Computed values

* cubic vanadium(IV) carbide: PET-MAD-S 1.6 (machine-learned potential) highest zone-center phonon frequency of the computed cell 601.5 cm⁻¹
* ordered AgGaTe$_{0.5}$Se$_{1.5}$ (No. 5): PBEsol highest zone-center phonon frequency of the computed cell 232.0 cm⁻¹
* Cl$_{5}$IRb$_{6}$ (No. 189): HSE06 highest zone-center phonon frequency of the computed cell 130.5 cm⁻¹, RbI–RbCl mixing energy (P63/mmc endmembers as reference) 14.44 meV atom⁻¹
* Ag$_{2}$GeS$_{4}$Zn (No. 7): PET-OMat-S (machine-learned potential) highest zone-center phonon frequency of the computed cell 361.6 cm⁻¹